Calculated properties

## Rb2SbBr6 (Fm-3m)
r2SCAN+rVV10 results
mean interband ε2 from 800 to 2500 nm: 0.01

## Pt$_{3}$ZrMg$_{2}$ (P-3m1)
r2SCAN results
mean interband ε2 from 800 to 2500 nm: 34

## AuCu$_{5}$ (Cmmm)
r2SCAN results
mean interband ε2 from 800 to 2500 nm: 12

## Sn$_{3}$PtNi$_{2}$La$_{3}$ (P-62m)
r2SCAN results
mean interband ε2 from 800 to 2500 nm: 23

## Zn$_{3}$MnSc$_{4}$ (P4/mmm)
r2SCAN results
mean interband ε2 from 800 to 2500 nm: 21

## Pd$_{8}$Ti$_{2}$Ge (Immm)
r2SCAN results
mean interband ε2 from 800 to 2500 nm: 35

## Ga$_{2}$Rh$_{3}$Sc (P-3m1)
r2SCAN results
mean interband ε2 from 800 to 2500 nm: 24

## RuZr$_{4}$Sc (C2/m)
r2SCAN results
mean interband ε2 from 800 to 2500 nm: 42

## In$_{2}$Ca$_{2}$SrGe (Cmcm)
r2SCAN results
mean interband ε2 from 800 to 2500 nm: 13

## ordered Ta$_{0.5}$Nb$_{1.5}$Se (C2/m)
r2SCAN results
mean interband ε2 from 800 to 2500 nm: 43

## GaZn$_{2}$BaGe (I4mm)
r2SCAN results
mean interband ε2 from 800 to 2500 nm: 19

## InRhAg$_{2}$ (P4/mmm)
r2SCAN results
mean interband ε2 from 800 to 2500 nm: 35